DFT results

Task: estimate the LAK on r2SCAN geometries result for an O atom (bonded to 2 In and 1 Ga; 3.07 Å from the defect) at interstitial H (charge -1; as a hydroxyl; nearest metals In at 2.5 Å, Zn at 2.5 Å, In at 2.8 Å, Ga at 2.9 Å and In at 3.0 Å) in a-InGaZnO4 at a low density of 4.75 g/cm³ (remark: such values missed their lab check; a learned potential made the glass; metals trap two of the electrons, and in HSE06 such forms are almost never as stable as charge +1).
Answer: ¹⁷O quadrupole coupling C_Q (eQV_zz/h) 5.65 MHz